First-principles data

According to HSE06 on r²SCAN geometries, an O atom (bonded to 1 In and 2 Ga; 2.72 Å from the defect) at interstitial H (charge -1; as H on metal; nearest metals Ga at 1.6 Å, Zn at 1.7 Å, Ga at 3.1 Å, Ga at 3.1 Å and Ga at 3.1 Å) in reduced-density amorphous InGaZnO4 (ρ = 5.53 g cm⁻³) (remark: such values missed their lab check; a learned potential made the glass; usually not the lowest form at this charge) has a ¹⁷O quadrupole coupling C_Q (eQV_zz/h) of 5.97 MHz.